Simulation summary

Ga vacancy in BaGa2As2 in P21/c (site 4e at 0.44 0.01 0.76, in the growth that favours it most) was studied in r2SCAN+rVV10 with HSE06 band edges, where its defect formation energy of the -1 charge state for E_F at the valence band edge equals 2.30 eV, its defect formation energy of the -2 charge state for E_F at the valence band edge equals 3.34 eV and its defect formation energy of the -3 charge state for E_F at the valence band edge equals 4.37 eV.